L12 TiAl3(111) by RPBE -> O adsorption energy (RPBE) -1.42 eV
Cu3As(10-10) in P6_3/mmc, #194 by RPBE -> O adsorption energy (RPBE) 1.41 eV
CaMnO2(10-14) in R-3m, #166 by RPBE (remark: relaxed again into space group P2/c, with a volume 13% larger than its try's) -> O adsorption energy (RPBE) 0.05 eV, *CO adsorption energy ΔE from RPBE -0.44 eV, E_ads(O) − E_ads(CO) (RPBE) 0.49 eV
K2Pd6Si(111) in Fm-3m, #225 by RPBE -> O adsorption energy (RPBE) 0.66 eV, *CO adsorption energy ΔE from RPBE -1.76 eV, E_ads(O) − E_ads(CO) (RPBE) 2.42 eV
Pt2NiAl(112) in I4/mmm, #139 by RPBE -> O adsorption energy (RPBE) 0.29 eV, *CO adsorption energy ΔE from RPBE -1.43 eV, E_ads(O) − E_ads(CO) (RPBE) 1.72 eV
BaEuO2(10-14) in R-3m, #166 by RPBE -> O adsorption energy (RPBE) 2.16 eV, *CO adsorption energy ΔE from RPBE -0.46 eV, E_ads(O) − E_ads(CO) (RPBE) 2.61 eV
MnCo5Pt4(010) in P2_1/m, #11, slab: large by RPBE -> O adsorption energy (RPBE) 0.42 eV
ullmannite-type PdSbS(110) by RPBE -> O adsorption energy (RPBE) 1.28 eV, *CO adsorption energy ΔE from RPBE -0.70 eV, E_ads(O) − E_ads(CO) (RPBE) 1.98 eV
Pd3Hg(114) in I4/mmm, #139 by RPBE -> O adsorption energy (RPBE) 1.59 eV, *OH adsorption energy ΔE from RPBE 0.87 eV, E_ads(O) − E_ads(OH) (RPBE) 0.72 eV
CuRuO2(01-12) in R-3m, #166 by RPBE (remark: relaxed again to a volume 12% larger than its try's) -> O adsorption energy (RPBE) 1.20 eV, *CO adsorption energy ΔE from RPBE -1.93 eV, E_ads(O) − E_ads(CO) (RPBE) 3.13 eV
Ta2Mo16H3Te24 in P-1, (100) surface by RPBE -> O adsorption energy (RPBE) -0.51 eV, C adsorption energy (RPBE) 3.65 eV, RPBE adsorption energy difference E_ads(C) − E_ads(O) 4.17 eV
FeB-type MnB(210) in Pnma, #62, slab: large by RPBE -> O adsorption energy (RPBE) -0.78 eV